Computed values

Task: estimate the ωB97M-V//ωB97X-D3(BJ) result for the gas-phase ion-pair formation e⁻ + n-C3F7 → C3F6⁺ + F⁻ + e⁻ (parent molecule: heptafluoropropyl radical) (remark: not checked against measurements).
Answer: minimum energy thermochemically required for the reaction at 0 K 9.47 eV

Q: What does LDA give for a rutile cell of 8 TiO2 formula units in which hafnium replaces 6 of the titanium atoms (single quasirandom supercell with Cm symmetry at zero stress, a ≤ b along the ideal rutile axes) (remark: not checked against measurements; the cell is polar, so this may be a frozen ferroelectric's response; undoped rutile TiO2 comes out much too soft; includes local shifts around the defects)?
A: The ionic polarisation using formal charges is 5.9 μC/cm².

Task: estimate the RPBE result for Ag solute at the (11-21)[1-100] symmetrical tilt grain boundary in hcp Ru (area per solute atom of 0.84 nm²) (remark: only its sign in r2SCAN was checked against measurements).
Answer: effect of solute on work of separation, per solute atom, Rice-Wang (positive = cohesion-enhancing, negative = embrittling), ground-state solute site on either fracture surface -2.05 eV

Task: estimate the ωB97X-D3(BJ) result for gaseous Ti(NH2)4⁻ (doublet, anion of: tetraamidotitanium).
Answer: titanium–nitrogen distance (centre to ligand) 2.003 Å, smallest N–Ti–N bond angle 106 deg and θ_max(N–Ti–N) 117 deg

Task: estimate the ωB97M-V//ωB97X-D3(BJ) result for gaseous Sn(OtBu)4 (name: tetrakis(tert-butoxo)tin) (remark: not checked against measurements).
Answer: IE_v 9.41 eV, adiabatic ionization energy (rearranged cation) 8.28 eV, adiabatic electron affinity EA_ad 0.95 eV and vertical detachment energy of the anion 2.55 eV

Q: What does RPBE give for Si substituting for Mo at the Σ5 (310)[001] symmetric tilt grain boundary in bcc Mo (Si boundary coverage Γ = 1/(0.31 nm²), extension normal to the boundary at 0 K with the in-plane lattice clamped, bicrystal with 52 sites, least width 5.2 Å and 13 Å between adjacent boundaries) (remark: not checked against measurements; usually a few % past an instability)?
A: The ideal tensile strength (ITS, max. normal stress) is 25.5 GPa.

Q: What does r2SCAN ΔSCF on r2SCAN+rVV10 geometries give for an N atom (bonded to 2 C, and to Zn of the surface) of intact adsorbed pyridine on clean amorphous InGaZnO4 surface (at a coverage of 0.86/nm²) (remark: its lab check passed, but had no case like this; one small patch, and a learned potential made the glass)?
A: The N 1s core-level binding energy (CLBE, from the surface's pre-adsorption vacuum level, aligned to one measured peak) is 406.03 eV.

Q: What does DD-r2SCAN give for the vacancy–F complex (V_Ge–F_i) in Ge (net magnetization 2 μB (q = -1), 1 μB (q = -2)) (remark: the spin is unsure; the carrier changes its orbital on the way; one vibration describes it poorly; such barriers missed their lab check, and real ones can be far lower)?
A: The Marcus barrier for electron capture in charge state -1 is 0.00 eV and the Marcus barrier for hole capture in charge state -2 is 0.29 eV.

Task: estimate the PBEsol ΔSCF on HSE06 geometries result for a Zr atom (bonded to 7 O at 2.03 to 2.50 Å; 3.0 Å from the defect's centre; 3.6 Å into the orthorhombic Hf0.5Zr0.5O2 from the interface) at interstitial H (charge +1; 4.0 Å into the orthorhombic Hf0.5Zr0.5O2 from the interface) in a stack of (100)-oriented orthorhombic Hf0.5Zr0.5O2 on amorphous SiO2 (remark: atoms' shifts narrowly missed their lab check; one small model of the interface; the alloy is an ordered stand-in).
Answer: change in the same atom's Zr 3d binding energy on introducing the defect 0.16 eV, ΔEB^initial(Zr 3d) vs. the same atom without the defect 0.18 eV and final-state (screening) contribution to the Zr 3d binding energy shift relative to the same atom in the defect-free structure -0.02 eV

Q: What does LAK on r2SCAN geometries give for an In atom (bonded to 5 O; 3.40 Å from the defect) at interstitial H (charge +1; as a hydroxyl; nearest metals In at 2.6 Å, Zn at 2.6 Å, In at 2.7 Å, In at 2.8 Å and Ga at 3.2 Å) in a-InGaZnO (In:Ga:Zn = 4:1:1) (remark: such values missed their lab check, which had only other elements; a learned potential made the glass; the sign means little, as η is near 1)?
A: The ¹¹⁵In C_Q is -152 MHz.

Q: What does PBEsol give for the band of the O-H stretch of hydrogen-bonded OH bonded to Si (the lower in wavenumber of 2 such; one mode per cell) at the reacting site before the step O-H* + O-SiCl3* → (O)2SiCl2* + HCl (earlier: SiCl4 binds at O-H and loses Cl as HCl) on amorphous SiO2 with 4.1 OH/nm² (1.5 nm² supercell) (remark: such values missed their lab check in r2SCAN+rVV10; one small patch, and a learned potential made the glass)?
A: The harmonic frequency ω is 3228 cm-1.

Task: estimate the rev-vdW-DF2 result for the decomposition of surface-bound SiH3OH to surface-bound SiH3 and OH on silicon-terminated Mo5Si3(110).
Answer: d(O–Si) at the transition state for the bond being cleaved 2.54 Å, magnitude of the TS imaginary frequency with the slab atoms held fixed 169 cm-1, total net Bader charge of the adsorbed species in the TS geometry -0.91 e and ΔZPE‡ (forward) -0.05 eV

Task: estimate the HSE06 on r2SCAN geometries result for a Ga atom (bonded to 4 O; to 5 O without the defect; 2.85 Å from the defect) at interstitial H (charge -1; as H on metal; nearest metals Ga at 1.6 Å, Ga at 1.9 Å, Ga at 2.8 Å, Ga at 2.9 Å and Ga at 2.9 Å) in amorphous Ga2O3 (remark: such values missed their lab check; a learned potential made the glass; usually not the lowest form at this charge).
Answer: C_Q(⁷¹Ga) -21.2 MHz

Q: What does r2SCAN+rVV10 give for lone Mo atom on a substrate-free pristine 1T-HfS2 single layer (remark: this method missed its lab check; may not be converged)?
A: The binding energy at the most stable site, relative to the free atom (positive = bound) is 3.06 eV, the relative energy of the permeation transition state (reference: isolated atom) is -0.22 eV, the most favorable site energy measured from bulk molybdenum is 2.93 eV and the saddle-point energy for Mo permeation through the sheet, relative to bulk Mo is 5.78 eV.

Q: What does rev-vdW-DF2 give for adsorbed CH on the Ni/Si-terminated (111) surface of NiSi (1.16 nm² surface supercell) (remark: the surface itself rearranges; lies above a mixture of thinner and denser layers in rev-vdW-DF2)?
A: The eΦ at an adsorbate coverage of 8.6 per nm² is 3.91 eV and the Bader net charge per adsorbed species (mean) at 8.6/nm² is -1.70 e.

Task: estimate the r2SCAN ΔSCF result for an In atom (with a share of the trapped electrons; neighbours O at 2.21, 2.22, 2.24, 2.40 and 2.46 Å; nearest metal Zn at 3.02 Å; 2.93 Å from the defect) at interstitial H (charge -1; as a hydroxyl; nearest metals In at 2.6 Å, Zn at 2.6 Å, In at 2.6 Å, Zn at 2.7 Å and In at 2.9 Å) in a-In-Zn-O (cation ratio In:Zn = 1:1) (remark: not checked against measurements; a learned potential made the glass; it may ionize in a larger cell; metals trap two of the electrons, and in HSE06 such forms are almost never as stable as charge +1; without the cell's charged background, about 0.2 eV higher per unit of positive charge).
Answer: ΔEB(In 3d) with respect to the pristine-film In average -0.21 eV

Task: estimate the r2SCAN result for oxygen vacancy (V_O) in the vicinity of the SiO2/GaN(1-100) interface (0.7 Å into the amorphous SiO2 from interface 2, at a site bonded to 1 Ga + 1 Si, Fermi level at the VBM of GaN, against O2 molecules) (remark: one site in one model; not checked against measurements).
Answer: formation energy, charge state 0 4.38 eV

Q: What does HSE06 on r2SCAN+rVV10 geometries give for a 5-layer stack of BN in Ab Ca Bc Cb Bc stacking (site order: bottom to top, uppercase = anion) (remark: not checked against measurements)?
A: The theoretical energy band gap is 5.54 eV.

Q: What does PW6B95-D3(BJ)//ωB97X-D3(BJ) give for gaseous MoCl3I (remark: the singlet is spin-contaminated, so the true gap may be twice this)?
A: The singlet–triplet gap (ES − ET) is 31.6 kJ/mol.

Q: What does LDA give for (Zn, Ge)-codoped w-GaN with Zn on 16.7% and Ge on 16.7% of cation sites (fully relaxed, single Ga32Zn8Ge8N48 SQS) (remark: not checked against measurements)?
A: The cell parameter a is 3.155 Å and the c lattice parameter is 5.148 Å.

Q: What does HSE06 on r2SCAN geometries give for an O atom (bonded to 2 In and 1 Ga; to 2 In and 2 Ga without the defect; 3.13 Å from the defect) at an O vacancy (charge +2; the missing O was bonded to 4 Ga; nearest metals Ga at 2.2 Å, Ga at 2.2 Å, Ga at 2.5 Å, Ga at 2.7 Å and Ga at 3.5 Å) in amorphous In-Ga oxide (In:Ga = 1:5) (remark: such values missed their lab check; a learned potential made the glass)?
A: The oxygen-17 quadrupolar coupling C_Q is 5.73 MHz.

Task: estimate the r2SCAN+rVV10 result for 2-butyne adsorbed on hydroxylated α-Al2O3(0001), with 15.3 bridging OH per nm² (coverage 0.73 per nm², intact).
Answer: Bader net charge on the adsorbed molecule or its fragments 0.02 e and adsorption-induced change in vacuum level, ΔE_vac 0.01 eV

Task: estimate the DD-r2SCAN result for interstitial Hf in diamond cubic Si (Fd-3m) (in its lowest form at each charge) (remark: the spin is unsure).
Answer: defect relaxation volume in charge state +2 at EF = E_VBM 16.3 Å3, relaxation volume at charge +2, Fermi level at the bottom of the conduction band 10.8 Å3, change in formation energy per unit tensile biaxial strain in the (001) plane for charge state +2 with the Fermi level at the valence band maximum -127 meV/%, rate of change of the formation energy with uniaxial-stress tensile strain along [110], q = +2, Fermi energy at the valence band edge, lowest value over orientations -66 meV/% and maximum strain derivative of the defect formation energy over orientations, uniaxial tension along [110], charge state +2, Fermi level at the VBM -53 meV/%

Q: What does r2SCAN-D4//ωB97X-D3(BJ) give for dissociative electron attachment to gas-phase SOI2 yielding I⁻ and SOI (remark: not checked against measurements)?
A: The minimum energy thermochemically required for the reaction at 0 K is -1.89 eV.